[GGA-PBEsol] CsF6RbTe (P3, #143), point defect F_{i} (q = 0), 27 atoms per supercell: net spin moment of the cell = 1 μB, largest spin moment on one atom = 0.182 μB
[r²SCAN] CuIn2Ni2 (P-3m1, #164), point defect Co_{Cu}, sublattice concentration 1/6 (remark: doubtful): net spin moment of the cell = 2.795 μB
[r²SCAN] mullite-type Al4Bi2O9, point defect Ti_{Al} (6-fold site), sublattice concentration 1/8: net spin moment of the cell = 0.944 μB, largest spin moment on one atom = 0.641 μB
[HSE12s] Mo2S8VW (P3m1, #156), point defect Br_{S} (site 4 of 8), sublattice concentration 1/24: net spin moment of the cell = 1.99 μB, largest spin moment on one atom = 0.763 μB
[r²SCAN+D3(BJ)] MgO8Sn3Zn (Cm, #8), point defect Zn_{Sn} (q = 0) (site 2 of 2), 26 atoms per supercell: net spin moment of the cell = 2 μB, largest spin moment on one atom = 0.390 μB
[r²SCAN+D3(BJ)-ATM] monoclinic O2Zr, point defect Bi_{Zr}, sublattice concentration 1/16: net spin moment of the cell = 1 μB, largest spin moment on one atom = 0.160 μB
[r²SCAN+D3(BJ)] kaliochalcite (Cu2H3KO10S2), point defect Cu_{i} (q = 0), 36 atoms per supercell: net spin moment of the cell = 3 μB, largest spin moment on one atom = 0.621 μB
[LC-ωPBE] ordered PbS0.25Se0.75 (Imm2, #44), point defect Pb_{Se} (q = 0) (site 2 of 2), 32 atoms per supercell (remark: doubtful: the moment doesn't fit the electron count, so bands are partly filled on this k-mesh): net spin moment of the cell = 1 μB, largest spin moment on one atom = 0.307 μB
[GGA-PBEsol] F4HLi5 (R-3m, #166), point defect Zn_{Li} (site 2 of 3), sublattice concentration 1/20 (remark: doubtful: the moment doesn't fit the electron count, so bands are partly filled on this k-mesh): net spin moment of the cell = 0.875 μB, largest spin moment on one atom = 0.073 μB
[LDA] theta-Al2O3, point defect Re_{Al} (4-fold site), sublattice concentration 1/12: net spin moment of the cell = 2.001 μB, largest spin moment on one atom = 1.576 μB
[r²SCAN+D3(BJ)] C4CaO4 (I41/amd, #141), point defect V_{C} (q = 0) (3-fold site), 36 atoms per supercell: net spin moment of the cell = 2 μB, largest spin moment on one atom = 0.705 μB
[HISS] FeMn2O9Sr3 (P3m1, #156), point defect Mn_{Sr} (q = 0) (site 3 of 3), 45 atoms per supercell: net spin moment of the cell = 17 μB, largest spin moment on one atom = 4.009 μB